Simulation summary

When an O atom (bonded to 2 In and 1 Ga; 3.63 Å from the defect) at interstitial H (charge -1; as H on metal; nearest metals Zn at 1.7 Å, In at 2.0 Å, In at 2.6 Å, Zn at 3.0 Å and Ga at 3.1 Å) in amorphous In-Ga-Zn-O (In:Ga:Zn = 1:2:1) is calculated with r2SCAN (remark: not checked against measurements; a learned potential made the glass; usually not the lowest form at this charge; without the cell's charged background, about 0.2 eV higher per unit of positive charge; with the core hole its sign may differ), the ΔE_B(O 1s, initial state) with respect to the pristine-film O average is -0.65 eV and the change in the atom's initial-state O 1s binding energy on introducing the defect is -0.22 eV.